First-principles data

crystal  symmetry  system  method  remark  result  expt.
monoclinic La2SeSO6Cl2  Pm  -  r²SCAN  -  energy of formation -2.29 eV per atom  -
CaInGeH  P3m1  -  HISS  -  elastic constant C13 18.72 GPa; elastic constant C33 55.80 GPa; elastic constant C44 27.71 GPa; Poisson's ratio (Hill average) 0.216; longitudinal speed of sound in a polycrystal 4.411 km/s; transverse speed of sound in a polycrystal 2.653 km/s  -
2H-niobium diselenide  -  +4.5% biaxial strain in the (0001) plane, other dimensions held  HSE06+D3(BJ)  -  density of states within about 0.2 eV of the Fermi level 0.840 states/eV per atom; energy relative to the unstrained cell 55.06 meV/atom; mean in-plane stress, positive in tension 8.556 GPa  -
ordered Ga$_2$Te$_{2.5}$S$_{0.5}$  Cm  -  WC  doubtful: it includes the strain energy of another functional's geometry  energy of formation -0.32 eV per atom  -
2H-silver  -  +1% biaxial strain in the (11-20) plane  WC  -  density of states within about 0.2 eV of the Fermi level 0.283 states/eV per atom; mean Fermi velocity 13.50 10⁵ m/s  -
HfAuCuZn  F$\bar{4}$3m  -  PET-OMat-S (machine-learned potential)  -  volume 16.4 Å³ per atom  -
alpha-lead dioxide  Pbcn  +1.2% shear strain between [001] and [100]  HSE06  -  calculated band gap 0.36 eV  unstrained PbO2 (β, P42/mnm): optical gap = 1.7 eV
Sn$_2$Si$_2$Ge$_3$C  Cmm2  -  HSE06  -  calculated band gap 0.00 eV  -